Q: What does r2SCAN give for MoBe3N4 in P-43m, cubic?
A: The magnetic moment is 0.0 μB per atom.

Task: estimate the r2SCAN+rVV10 result for Cd2GaAsS2 in Pmn21.
Answer: magnetic moment 0.0 μB per atom

Task: estimate the r2SCAN result for alpha-uranium disilicide (remark: the magnetic order is undecided).
Answer: magnetic moment 0.0 μB per atom

Q: What does HSE06 give for molybdic oxide in P63, hexagonal?
A: The magnetic moment is 0.0 μB per atom.

Task: estimate the r2SCAN+rVV10 result for InBiS2 in Cmcm, orthorhombic.
Answer: magnetic moment 0.0 μB per atom

Q: What does r2SCANh give for hexagonal perovskite Ta4Ba5O15?
A: The magnetic moment is 0.0 μB per atom.

Q: What does HSE06+D3 give for aluminum monotelluride in P63/mmc, hexagonal?
A: The magnetic moment is 0.0 μB per atom.

Q: What does r2SCAN give for WYO3N in P41, tetragonal?
A: The magnetic moment is 0.0 μB per atom.

Task: estimate the HSE06 result for GeSiO4 in Cmmm, orthorhombic.
Answer: magnetic moment 0.0 μB per atom

Q: What does PBEsol give for Al3Cu9Ge in P-43m, cubic?
A: The magnetic moment is 0.0 μB per atom.

Task: estimate the r2SCAN+U result for NiNa4O3 in Cc, monoclinic (remark: the magnetic order is undecided).
Answer: magnetic moment 0.0 μB per atom

Q: What does r2SCAN+rVV10 give for Ga11CsSb12 in C2, monoclinic?
A: The magnetic moment is 0.0 μB per atom.

Task: estimate the r2SCAN result for Tl2WO6Te in P213, cubic.
Answer: magnetic moment 0.0 μB per atom

Q: What does r2SCAN give for PdGeO4 in Cmmm, orthorhombic?
A: The magnetic moment is 0.0 μB per atom.

Task: estimate the r2SCAN+U result for V3NiO8 in P1, triclinic (remark: the magnetic order is undecided).
Answer: magnetic moment 0.2 μB per atom

Task: estimate the r2SCAN result for Ga6ON5 in R3m, rhombohedral.
Answer: magnetic moment 0.0 μB per atom